[B3LYP-D4/C-PCM with no outer waters] aqueous [Cu(C6H4O2)(OH)(H2O)]⁻, square planar, doublet, ligand bound by 2 phenolic O; ligand, in any protonation state: catecholate: highest harmonic wavenumber = 3827 cm-1
[B3LYP-D4/C-PCM with no outer waters] aqueous species SiF3(OH)3²⁻, octahedral, singlet: highest harmonic wavenumber = 3836 cm-1
[B3LYP-D4/C-PCM with no outer waters] aqueous [Hf(H3SiO4)2(OH)2(H2O)2], octahedral, singlet, ligand bound by 2 O, protonated at O ×6; ligand, in any protonation state: silicate: highest harmonic wavenumber = 3861 cm-1
[B3LYP-D4/C-PCM with no outer waters] [Fe(C2H7O7P2)(OH)(H2O)4]⁺(aq), octahedral, sextet, ligand bound by 1 phosphoryl O, protonated at alcohol O and phosphoryl O ×3; ligand, in any protonation state: 1-hydroxyethane-1,1-diphosphonate: highest harmonic wavenumber = 3815 cm-1
[B3LYP-D4/C-PCM with no outer waters] [Hg(C2H7NO)(H2O)3]²⁺(aq), roughly trigonal bipyramidal, singlet, ligand bound by 1 alcohol OH and 1 amine N, protonated at coordinated alcohol O; ligand, in any protonation state: ethanolamine: highest harmonic wavenumber = 3814 cm-1
[B3LYP-D4/C-PCM with no outer waters] aqueous-phase [Ni(OH)3(H2O)3]−, distorted octahedral, triplet: highest harmonic wavenumber = 3813 cm-1
[B3LYP-D4/C-PCM with no outer waters] aqueous [Au(C2H8NO)(OH)(H2O)2]³⁺, square planar, singlet, ligand bound by 1 amine N, protonated at alcohol O ×2; ligand, in any protonation state: ethanolamine (remark: a structure keeps a stray imaginary mode): highest harmonic wavenumber = 3724 cm-1
[B3LYP-D4/C-PCM with no outer waters] aqueous [Ga(C4H2O4)(H2O)4]⁺, octahedral, singlet, ligand bound by 2 carboxyl O; ligand, in any protonation state: maleate: highest harmonic wavenumber = 3797 cm-1
[B3LYP-D4/C-PCM with no outer waters] [AlCl2(OH)(H2O)3] in aqueous solution, octahedral, singlet: highest harmonic wavenumber = 3847 cm-1
[B3LYP-D4/C-PCM with no outer waters] [Ru(C3H4N2)(OH)(H2O)4]⁺(aq), octahedral, singlet, ligand bound by 1 ring N, protonated at ring N; ligand, in any protonation state: imidazole: highest harmonic wavenumber = 3815 cm-1
[B3LYP-D4/C-PCM with no outer waters] aqueous [Ce(OH)3(H2O)3], distorted octahedral, doublet: highest harmonic wavenumber = 3869 cm-1
[B3LYP-D4/C-PCM with no outer waters] [La(OH)(H2O)7]²⁺(aq), dodecahedral, singlet: highest harmonic wavenumber = 3845 cm-1
[B3LYP-D4/C-PCM with no outer waters] [ZrCl2(OH)2(H2O)2] in aqueous solution, distorted octahedral, singlet: highest harmonic wavenumber = 3865 cm-1
[B3LYP-D4/C-PCM with no outer waters] aqueous [VOF3(HF)(H2O)], distorted octahedral, singlet: highest harmonic wavenumber = 3883 cm-1
[B3LYP-D4/C-PCM with no outer waters] [SiF4(H2O)2] in aqueous solution, octahedral, singlet: highest harmonic wavenumber = 3788 cm-1
[B3LYP-D4/C-PCM with no outer waters] [Cu(C6H4O2)(H2O)2] in aqueous solution, distorted tetrahedral, doublet, ligand bound by 2 phenolic O; ligand, in any protonation state: catecholate (remark: a ligand is largely a radical, so the oxidation state is only formal): highest harmonic wavenumber = 3831 cm-1
[B3LYP-D4/C-PCM with no outer waters] [ReO3(OH)(H2O)] in aqueous solution, distorted trigonal bipyramidal, singlet: highest harmonic wavenumber = 3816 cm-1
[B3LYP-D4/C-PCM with no outer waters] [RuF4(H2O)2] in aqueous solution, octahedral, triplet: highest harmonic wavenumber = 3772 cm-1
[B3LYP-D4/C-PCM with no outer waters] [Al(C7H4O3)(H2O)4]⁺(aq), octahedral, singlet, ligand bound by 1 carboxyl O and 1 phenolic O; ligand, in any protonation state: salicylate: highest harmonic wavenumber = 3812 cm-1
[B3LYP-D4/C-PCM with no outer waters] [Cu(NH3)5]²⁺(aq), square pyramidal, doublet: highest harmonic wavenumber = 3573 cm-1
[B3LYP-D4/C-PCM with no outer waters] [Ni(C6H5O2)(H2O)4]⁺(aq), octahedral, triplet, ligand bound by 1 phenolic O and 1 phenolic OH, protonated at coordinated phenolic O; ligand, in any protonation state: catecholate: highest harmonic wavenumber = 3824 cm-1
[B3LYP-D4/C-PCM with no outer waters] aqueous [Cu(NH3)2(OH)(H2O)2]⁺, square pyramidal, doublet: highest harmonic wavenumber = 3843 cm-1
[B3LYP-D4/C-PCM with no outer waters] aqueous species ZrF6²⁻, octahedral, singlet: highest harmonic wavenumber = 545 cm-1
[B3LYP-D4/C-PCM with no outer waters] [Sn(OH)3(H2O)3]⁺(aq), octahedral, singlet: highest harmonic wavenumber = 3793 cm-1